Simulation summary

## TaZrSi2 in R-3m, +1% biaxial strain in the (0001) plane
MACE-MPA-0 (machine-learned potential) results
remark: without LO-TO splitting
top zone-centre optical mode: 340 cm-1

## ordered Cd₀.₈Hg₀.₂Te in I4̄
DFT (PBEsol) results
polycrystalline shear modulus in the Voigt-Reuss-Hill approximation: 14.13 GPa
VRH-averaged elastic modulus E: 38.08 GPa
stiffness matrix element C11: 56.94 GPa
stiffness matrix element C12: 31.76 GPa
stiffness matrix element C13: 35.86 GPa

## BaTiGe in P4/nmm, (001) biaxial strain, ε = -0.8%
r2SCAN meta-GGA results
volume: 32 Å³/atom

## Ta₃Al₅ in Pmmm, +1.5% shear, axes [010] and [001]
r2SCAN meta-GGA results
mean nearest-neighbor separation: 2.756 Å
shortest bond length from Al to its first coordination sphere: 2.720 Å
maximum distance from Al to its first-shell neighbors: 3.017 Å

## rock-salt TiC in Fm-3m
SevenNet-0 (machine-learned potential) results
incompressibility: 272 GPa
experiment: bulk modulus 242 GPa (rock-salt)

## LaAu₃Al₇ in R3̄c
DFT (PBE) results
volume: 19 Å³/atom

## WVO₄ in Cmmm, spin-restricted
TPSS results
DOS within ~0.4 eV of EF: 0.609 states/eV per atom

## LaFe3Si2 in P6/mmm, no spin
PW91 results
calculated bandgap energy: 0.0 eV

## Fe₂PtNi in I4/mmm
DFT (PBEsol) results
DOS within ~0.2 eV of EF: 0.617 states/eV per atom
mean Fermi speed: 4.316 10⁵ m/s
spin polarisation near the Fermi level: -36.74 %
maximum site-projected spin moment: 2.698 μ_B
orientationally averaged unscreened plasma frequency: 5.898 eV
ħω_p,ab: 5.917 eV

## TaNb₂C₃ in Immm, under uniaxial strain of -2.25% in the [001] direction
rev-vdW-DF2 results
volume: 11 Å³/atom

## Ba₂RuSnO₆ in P4/mmm, (001) biaxial strain, ε = +1%
DFT (PBEsol) results
remark: doubtful
spin polarisation near the Fermi level: 2.42 %
maximum site-projected spin moment: 0.819 μ_B

## Heusler YbAu₂In
SevenNet-l3i5 (machine-learned potential) results
E_f: -0.7 eV per atom